Computed values

Al-terminated Ni2Al3(10-11) with an adlayer of CH3, 1.21 nm² of surface per periodic cell
functional: optB88-vdW//rev-vdW-DF2
remark: not checked against measurements
average chemisorption or physisorption energy per adsorbate at 0.8 per nm², negative if bound: -2.64 eV
average chemisorption or physisorption energy per adsorbate at 4.1 per nm², negative if bound: -2.58 eV
average chemisorption or physisorption energy per adsorbate at 5.8 per nm², negative if bound: -2.47 eV
average chemisorption or physisorption energy per adsorbate at 8.3 per nm², negative if bound: -2.35 eV
average chemisorption or physisorption energy per adsorbate at 9.1 per nm², negative if bound: -2.17 eV
average chemisorption or physisorption energy per adsorbate at 9.9 per nm², negative if bound: -2.04 eV